Computed values

Crystal & Case & Theory & Remark & Result \\
\hline
α-cristobalite SiO$_{2}$(101) surface with 4.9 single silanols/nm² & etch step (*O)3SiF + HCl(g) + H2O(g) → (*O)2SiClF + *OH + H2O(g) (HCl breaking the Si-O back bond, with H2O as the proton's relay), 1.63 nm² cell & HSE06-D3(BJ)//r2SCAN+rVV10 with a CCSD(T) cluster correction & not checked against measurements & co-adsorption energy of both molecules before reaction (negative if bound) -0.68 eV; reaction energy (from the separated reactants to the separated products) 0.94 eV; reaction energy (from the separated reactants to the adsorbed products, before desorption) 0.42 eV \\
H-covered Ge(110) with one adatom bound to each topmost Ge & etch step (*Ge)(*GeH)2GeH + H2O(g) + H2O(g) → (*Ge)(*GeH)2Ge(OH) + H2(g) + H2O(g) (H2O replacing H, with a second H2O as the proton's relay), 1.36 nm² cell & HSE06-D3(BJ)//r2SCAN+rVV10 with a ωB97M-V cluster correction & not checked against measurements & co-adsorption energy of both molecules before reaction (negative if bound) -0.45 eV; reaction energy (from the separated reactants to the separated products) 0.04 eV; reaction energy (from the separated reactants to the adsorbed products, before desorption) -0.36 eV; desorption energy of both gaseous products 0.41 eV \\
hydroxylated TiO$_{2}$(001) (anatase), 4.7 terminal OH nm⁻² & etch step *Ti + *OH + HF(g) + H2O(g) → *Ti-F + H2O(g) + H2O(g) (HF turning OH into H2O, with H2O as the proton's relay), 1.28 nm² cell & r2SCAN+rVV10 & not checked against measurements & co-adsorption energy of both molecules before reaction (negative if bound) -1.56 eV \\
amorphous Si$_{3}$N$_{4}$ slab bearing 4.3 NH$_{2}$ and 4.3 NH per square nanometer of surface & etch step (*N)3SiF + HF(g) + NH3(g) → (*N)2SiF2 + *NH + NH3(g) (HF breaking the Si-N back bond, with NH3 as the proton's relay), at the Si that starts bonded to F at 1.60, N at 1.73, N at 1.76 and N at 1.78 Å, whose 1.73 Å bond breaks, 1.16 nm² cell & RPBE//r2SCAN+rVV10 & not checked against measurements; one patch of a glass that a learned potential made; one site of one small amorphous model; the surface is metastable, as it has a lower form & co-adsorption energy of both molecules before reaction (negative if bound) -0.70 eV; reaction energy (from the separated reactants to the separated products, at the best site found) -1.58 eV \\
H-covered Si(110) with one adatom bound to each topmost Si & etch step (*Si)(*SiH)2Si(OH) + H2O(g) + NH3(g) → (*Si)(*SiH)Si(OH)2 + *SiH2 + NH3(g) (H2O breaking the Si-Si chain bond, with NH3 as the proton's relay), 1.25 nm² cell & HSE06-D3(BJ)//r2SCAN+rVV10 with a CCSD(T) cluster correction & not checked against measurements & co-adsorption energy of both molecules before reaction (negative if bound) -0.81 eV; reaction energy (from the separated reactants to the separated products) 0.21 eV; reaction energy (from the separated reactants to the adsorbed products, before desorption) -0.26 eV; desorption energy of the gaseous product 0.48 eV \\
(0001) face of 4H-SiC with every outermost silicon atom terminated by a single OH & etch step (*C)3Si(OH) + HF(g) + H2O(g) → (*C)3SiF + H2O(g) + H2O(g) (HF replacing OH, with H2O as the proton's relay), 0.98 nm² cell & rev-vdW-DF2//r2SCAN+rVV10 & not checked against measurements; on the hexagonally stacked one of this polytype's two terraces & co-adsorption energy of both molecules before reaction (negative if bound) -0.96 eV; reaction energy (from the separated reactants to the separated products) -0.12 eV; reaction energy (from the separated reactants to the adsorbed products, before desorption) -1.13 eV; desorption energy of both gaseous products 1.02 eV \\
Si0.5Ge0.5(100)-(2×1), with one H on each dimer atom & etch step (*Ge)2GeF2 + HF(g) + H2O(g) → (*Ge)GeF3 + *GeH + H2O(g) (HF breaking the Ge-Ge back bond, with H2O as the proton's relay; once the site has reacted with 1 HF), 1.22 nm² cell & rev-vdW-DF2//r2SCAN+rVV10 & not checked against measurements; one random arrangement of the alloy & co-adsorption energy of both molecules before reaction (negative if bound) -0.92 eV; reaction energy (from the separated reactants to the separated products) 0.02 eV; reaction energy (from the separated reactants to the adsorbed products, before desorption) -0.33 eV; desorption energy of the gaseous product 0.35 eV \\
(10$\bar{1}$0) face of AlN with one F adsorbed on each topmost Al site and one H on each topmost N site & etch step *AlF + *N + HF(g) + H2O(g) → *AlF-F + *N-H + H2O(g) (HF splitting its H-F bond over AlF and N, with H2O as the proton's relay), 0.93 nm² cell & HSE06-D3(BJ)//r2SCAN+rVV10 & not checked against measurements & co-adsorption energy of both molecules before reaction (negative if bound) -1.12 eV; reaction energy (from the separated reactants to the separated products) 1.62 eV; reaction energy (from the separated reactants to the separated products, at the best site found) 0.22 eV; reaction energy (from the separated reactants to the adsorbed products, before desorption) 1.00 eV \\